Computed values

We ran TASK on N on O's site near the interface of SiO2 on the polar faces of Al0.25Ga0.75N (1.2 Å into the amorphous SiO2 from interface 2, the N face, (000-1), of Al0.25Ga0.75N against SiO2, at a site bonded to 2 Si) (remark: one site in one model; a metastable level in HSE06; includes a wider rearrangement of the stack; not converged with the cell's size; the same calculation in HSE06 missed its lab check) and found that its ε(+1/0) − E_VBM, Al0.25Ga0.75N is 2.13 eV.

When Al2O3/Al0.25Ga0.75N(0001) with O_N near the interface (depth 3.6 Å in the Al0.25Ga0.75N, Ga-polar (0001) face against Al2O3, interface 1) is calculated with HSE06 (remark: one site in one model; a metastable level; this method missed its lab check), the ε(0/-1) − E_VBM, Al0.25Ga0.75N is 3.53 eV.

When an N vacancy near the Si3N4/Al0.25Ga0.75N interface, polar faces of Al0.25Ga0.75N (5.5 Å into a-Si3N4 from interface 1, where Si3N4 meets the metal-polar (0001) face of Al0.25Ga0.75N, site with 3 bonds to Si) is calculated with HISS (remark: one site in one model; the defect moves or rebonds away from this site; the same calculation in HSE06 missed its lab check), the ε(+1/-1) − E_VBM, Al0.25Ga0.75N is 3.00 eV.